DFT results

| crystal | symmetry | theory | remark | result | measured |
|---|---|---|---|---|---|
| Ir₄Si₅ | P2₁/m | r2SCAN+rVV10//rev-vdW-DF2 | - | heat of formation -0.70 eV per atom | - |
| NbC | Fm-3m | PBEsol on rescaled r2SCAN geometries | - | heat of formation -0.64 eV per atom | formation enthalpy -140.6 kJ/mol (fcc, 298 K) |
| Ti₃SiC₂ | P6₃/mmc | PBEsol on r2SCAN geometries | - | heat of formation (against diamond) -0.93 eV per atom | - |
| TaF5 | C2/m | RPBE//rev-vdW-DF2 | not checked against measurements; has imaginary modes | heat of formation -3.14 eV per atom | formation enthalpy -1904 kJ/mol (298 K, fluorine bomb calorimetry) |